First-principles data

rhombohedral Y4RuIr2 in R-3m, No. 166 by r2SCAN+D3(BJ) => density of states within about 0.4 eV of the Fermi level 0.507 states/eV per atom
rhombohedral PdAuBi6(11-20) slab in R-3, No. 148, 7.0 Å film by PBEsol (remark: doubtful: the cells may differ in a second way, such as a distortion that only some of them made, so their differences needn't come from the stated change) => surface energy 0.56 J/m2
trigonal palladium(II) hexafluoropalladate(IV) in P321, No. 150, (10-10)-oriented surface, 10.9 Å film by r2SCAN => work function 8.18 eV
hexagonal YNi2Zn3 in P6/mmm, No. 191, neutral missing yttrium atom (v(Y)), 36-atom cell, from the pure elements by MACE-MPA-0 (machine-learned potential) => formation energy 3.53 eV
monoclinic Ni2Ge3O8(100) slab in C2/m, No. 12, 4.7 Å film by HSE06 => net magnetic moment 0.31 μB/atom
triclinic Ga7P3As2Sb2 in P1, No. 1, neutral missing antimony atom (v(Sb)) (site 2 of 2), 28-atom cell by HSE06 => calculated gap between filled and empty levels 0.000 eV
orthorhombic LaZnAl in Pnma, No. 62, neutral missing aluminum atom (v(Al)), 24-atom cell, from the pure elements by HSE06 (remark: doubtful: it includes the strain energy of another functional's geometry) => formation energy 1.98 eV
CaRuCoSi2 in I-4m2 by HSE06 => density of states within about 0.4 eV of the Fermi level 0.364 states/eV per atom
RbLiWO4 in I-4, (100) surface, 14.4 Å film by r2SCAN+D3(BJ) => electron affinity 2.19 eV
hexagonal CaPd3Au2 in P6/mmm, No. 191 by r2SCAN+SOC => formation energy -0.49 eV/atom
tetragonal Sr4Ag4Te3SBr4 in I4mm, No. 107 by PBEsol (remark: doubtful: the cell and its end members may not have kept one structure) => energy of mixing from SrAgTeBr and SrAgSBr in the P4/nmm structure 1.531 meV/atom
Co21Ga2B6 in Fm-3m, P substituting for B, 1 in 6 by HSE06 (remark: doubtful: it includes the strain energy of another functional's geometry) => substitution energy -1.18 eV
orthorhombic WMoS2Se2 in Pmn21, No. 31, substitutional scandium impurity at the tungsten site (Sc(W)), 1 in 4 by optB88-vdW (remark: doubtful: the moment doesn't fit the electron count, so bands are partly filled on this k-mesh) => net spin moment of the cell 0.875 μB, largest spin moment on one atom 0.174 μB
tetragonal Mg2Sc2Zr in I4/mmm, No. 139 by PET-OMAD-S (machine-learned potential) => shear modulus (Hill average) 25.03 GPa, Young's modulus (Hill average) 63.68 GPa, elastic constant C11 90.68 GPa, elastic constant C12 11.88 GPa, elastic constant C13 37.75 GPa, elastic constant C33 63.34 GPa
CoGaGe, (110) film, about 10 Å thick (on the ordered crystal's own axes) by PBEsol => lattice constant a 3.940 Å, lattice constant b 5.572 Å, mean distance to the nearest neighbour 2.388 Å, height between the outermost atoms 7.911 Å
Ta3ReS6Se2 in Cm by r2SCAN+D3(BJ) => lattice constant a 6.581 Å, lattice constant b 25.00 Å, lattice constant c 3.294 Å
Ti3Fe2Ga in P4/mmm, (110) surface, 8.2 Å film by r2SCAN => mean distance to the nearest neighbour 2.488 Å, distance between the film's outermost nuclei 6.577 Å, shortest distance between two atoms 2.324 Å
tetragonal AuCu2(001) slab in I41/amd, No. 141, 17.2 Å film by optB86b-vdW (remark: doubtful) => density of states within about 0.2 eV of the Fermi level 0.359 states/eV per atom
rhombohedral Zr2B in R3m, No. 160 by PBEsol => density of states within about 0.2 eV of the Fermi level 0.803 states/eV per atom
hexagonal HfW2 in P63/mmc, No. 194, substitutional tantalum impurity at the tungsten site (Ta(W)) (6-fold site), 1 in 24 by PBEsol => substitution energy 0.21 eV
tetragonal SrRhGeSi2 in I4mm, No. 107, substitutional copper impurity at the silicon site (Cu(Si)), 1 in 10 by PBEsol => density of states within about 0.4 eV of the Fermi level 0.408 states/eV per atom
Pd14SnSb in P4/mmm, neutral Pd vacancy (site 3 of 5), 32-atom cell, from the pure elements by SOGGA11 => formation energy 0.45 eV
trigonal TaNb4VC3 in P3m1, No. 156, substitutional boron impurity at the carbon site (B(C)) (next to 3 Nb and 3 V), 1 in 12 by HSE03 => density of states within about 0.4 eV of the Fermi level 0.332 states/eV per atom
ordered Rb0.2K0.8F, thin film exposing the (110) face, about 11 Å thick ({321} on the underlying cubic axes), with Na for the outermost K by HISS => calculated band gap 7.12 eV